First-principles data

compound; system; functional; remark; Hirshfeld magnetic moment of Ru [μ_B]; total spin magnetic moment [μ_B]
one Ru atom on a free-standing octahedral (1T) TiS2 monolayer missing one S atom from the upper face and a nearest S atom from the lower face; transition state for permeation through the layer; r2SCAN+rVV10; the spin state depends on the k-mesh; 0.05; 1.08